DFT results

[RPBE] GaHgCu2 (P4/nmm), (001) surface, slab: large (remark: relaxed again to a volume 10% larger than its try's): OOH adsorption energy using the revised PBE functional of Hammer, Hansen and Nørskov = 4.28 eV